Simulation summary

When Fr2LuAgF6 in Fm-3m, No. 225 is calculated with r²SCAN shifted to the HSE06 gap, the energy at which direct absorption first reaches 10 per micrometre is 7.91 eV, the direct absorption coefficient at 589 nm is 0.00 per μm and the theoretical maximum power conversion efficiency of a 0.5 μm thick solar cell from direct absorption is 0.0 %. When francium chloride in Pm-3m, No. 221 is calculated with r²SCAN+rVV10 shifted to the HSE06 gap, the energy at which direct absorption first reaches 10 per micrometre is 6.84 eV, the direct absorption coefficient at 589 nm is 0.00 per μm and the theoretical maximum power conversion efficiency of a 0.5 μm thick solar cell from direct absorption is 0.0 %. When Ba2ZnNpO6 in Fm-3m, No. 225 is calculated with r²SCAN shifted to the HSE06 gap, the energy at which direct absorption first reaches 10 per micrometre is 4.44 eV, the direct absorption coefficient at 589 nm is 0.00 per μm and the theoretical maximum power conversion efficiency of a 0.5 μm thick solar cell from direct absorption is 0.0 %. We ran r²SCAN+U+rVV10 shifted to the HSE06 gap on Cs4Mn3SnCl12 in Im-3m, No. 229 and found that its energy at which direct absorption first reaches 10 per micrometre is 4.32 eV, its direct absorption coefficient at 589 nm is 0.00 per μm and its theoretical maximum power conversion efficiency of a 0.5 μm thick solar cell from direct absorption is 0.1 %. We ran r²SCAN+U shifted to the HSE06 gap on Fr3FeF6 in Fm-3m, No. 225 and found that its energy at which direct absorption first reaches 10 per micrometre is 6.33 eV, its direct absorption coefficient at 589 nm is 0.00 per μm and its theoretical maximum power conversion efficiency of a 0.5 μm thick solar cell from direct absorption is 0.0 %. We ran r²SCAN shifted to the HSE06 gap on elpasolite Rb2KCuF6 and found that its energy at which direct absorption first reaches 10 per micrometre is 4.41 eV, its direct absorption coefficient at 589 nm is 0.00 per μm and its theoretical maximum power conversion efficiency of a 0.5 μm thick solar cell from direct absorption is 0.0 %. When Cs6O(AsO4)Br in F-43m, No. 216 is calculated with r²SCAN+rVV10 shifted to the HSE06 gap, the energy at which direct absorption first reaches 10 per micrometre is 4.17 eV, the direct absorption coefficient at 589 nm is 0.00 per μm and the theoretical maximum power conversion efficiency of a 0.5 μm thick solar cell from direct absorption is 1.7 %. When PaON in F-43m, No. 216 is calculated with r²SCAN shifted to the HSE06 gap, the energy at which direct absorption first reaches 10 per micrometre is 3.72 eV, the direct absorption coefficient at 589 nm is 0.00 per μm and the theoretical maximum power conversion efficiency of a 0.5 μm thick solar cell from direct absorption is 0.7 %.